Calculated properties

* BaCu2Se2 (space group Pnma), +1.2% biaxial strain in the (001) plane: DFT-PBEsol harmonic average of the effective mass of holes over crystal directions 0.277 m_0, strain energy per atom 2.096 meV per atom, half-trace of the in-plane stress tensor (compression negative) 1.341 GPa
* Br₂HTl (space group I4/mcm), shear strain of +1.5% between the [110] and [001] directions: DFT (r2SCAN) harmonic average of the effective mass of holes over crystal directions 0.601 m_0, strain energy per atom 0.117 meV per atom, shear stress 0.092 GPa